{"compound": "Ca2Pt2Sn", "space_group": "Immm, #71", "method": "r2SCAN", "volume [Å³/atom]": 22.6}
{"compound": "Sc2Co3Al", "space_group": "R-3m, #166", "system": "Al-site Cd (Cd_Al), substituted fraction x = 1/4", "method": "r2SCAN", "remark": "doubtful: the cells may be in different spin or electronic states, so their differences needn't come from the stated change", "density of states within about 0.4 eV of the Fermi level [states/eV per atom]": 0.757}
{"compound": "CaY2Pd", "space_group": "P4/mmm, #123", "system": "Y-site Sc (Sc_Y), substituted fraction x = 1/16", "method": "PBEsol", "density of states within about 0.4 eV of the Fermi level [states/eV per atom]": 1.172}
{"compound": "ordered K2PdTe0.5Se1.5", "space_group": "Cm, #8", "method": "r2SCANh", "theoretical band gap [eV]": 1.75}